Simulation summary

With PBEsol, we obtain for SnCoCl5F (P1) (at 2 GPa) a total magnetic moment per atom of 0.38 μB per atom.

Calculations on W2InScN6 (Pm) with HSE06 (remark: doubtful: it includes the strain energy of another functional's geometry) yield an E_mix (ref. ScWN3 and InWN3, both P21/m) of 18.50 meV per atom.

With PBEsol, we obtain for GaInPAs (R3m) ((0001) in-plane biaxial strain of -1.5%) a lowest q = 0 optical phonon frequency ν_opt (minus sign if imaginary) of 39.78 cm^-1.

With LDA, we obtain for CuNi2Al3 (P4/mmm) (remark: doubtful: it includes the strain energy of another functional's geometry) a heat of formation of -0.56 eV per atom.

Calculations on YLa2Ag (P4/mmm) with PBEsol (remark: without LO-TO splitting) yield a highest Γ-point phonon frequency of 139 cm^-1.

Calculations on AlLiCa (P-62m) (in the unit cell of CaMgAl) with PBEsol yield a computed band gap of 0.00 eV.

With GFN1-xTB (tight binding), we obtain for TiSi3C4 (P-4m2) a c13 of 133.3 GPa, a c33 of 259.0 GPa, a c44 of 83.76 GPa, a polycrystalline Poisson's ratio ν (Hill average) of 0.299, a longitudinal sound velocity v_l (polycrystalline) of 9.513 km s⁻¹ and a S-wave velocity of the polycrystalline material of 5.092 km s⁻¹.

With r2SCAN, we obtain for Cd3MgS2Se2 (R3m) a lowest q = 0 optical phonon frequency ν_opt (minus sign if imaginary) of 29.51 cm^-1.

Calculations on Ni2La2SiAs (P-6m2) with PBEsol yield a product of resistivity and electron mean free path in the ab plane of 17.35 10⁻¹⁶ Ω m², a polycrystalline Poisson's ratio ν (Hill average) of 0.327, a longitudinal sound velocity v_l (polycrystalline) of 4.776 km s⁻¹, a S-wave velocity of the polycrystalline material of 2.423 km s⁻¹ and a Debye temperature from elastic constants of 298.2 K.

Calculations on KRb3Cl4F4 (Amm2) (+1.8% shear strain between [001] and [100]) with HSE06 yield an average nearest-neighbor distance of 2.420 Å, a shortest Cl–neighbor distance in the first coordination shell of 2.037 Å and a distance from chlorine to the furthest atom in its first coordination sphere of 2.504 Å.

With HSE06, we obtain for ZrTiGe2As2 (P4mm) (remark: without LO-TO splitting) a highest Γ-point phonon frequency of 266 cm^-1.

With PET-OMat-S (machine-learned potential), we obtain for MoVSi2C4 (P3m1) an average volume per atom of 11.3 A^3/atom.

With N12, we obtain for MgAg2SiO4 (I-42m) a hole eff. mass (directional harmonic avg.) of 2.583 mₑ.

With SevenNet-l3i5 (machine-learned potential), we obtain for Cs5HF4 (C2/m) an average volume per atom of 29.6 A^3/atom.

With r2SCAN, we obtain for Hg3NBr3 (Pm) a CBM effective mass of 0.18 mₑ.

Calculations on MoSnW2S8 (P3m1) with rVV10 yield a c33 of 53.72 GPa, a c44 of 2.93 GPa and a polycrystalline Poisson's ratio ν (Hill average) of 0.320.